At the r2SCAN level, Cd on Zn's site at the perfect basal screw dislocation in ZnO in P63mc (Burgers vector 1/3⟨11-20⟩, line along ⟨11-20⟩, core structure: shuffle set, in the middle of a six-membered ring, one defect per 12.9 Å of line) (remark: this method missed its lab check in Si) shows a dislocation binding energy for a Fermi level 0.01 eV above the valence band maximum, positive if attractive of 0.53 eV and a dislocation binding energy for a Fermi level 1.19 eV above the valence band maximum, positive if attractive of 0.53 eV.